Computed values

A surface O atom (bonded to 5 La; 3.3 Å below the adsorbate-free surface's top heavy atom) beside the adsorbed product of the step O-AlCl2* + H2O → O-AlCl(OH)* + HCl (earlier: AlCl3 monomer binds at O-H and loses Cl as HCl) on (0001) face of hexagonal-phase La₂O₃ after hydroxylation, with OH at an areal density of 10.0 nm⁻² (0.83 nm⁻² coverage) was studied in r²SCAN+rVV10 (remark: one of several forms of this termination; the surface is metastable, as it has a lower form; the product may have lower forms), where its smallest bond length d(O–La) equals 2.45 Å and its maximum bond distance r_max(O–La) equals 2.99 Å.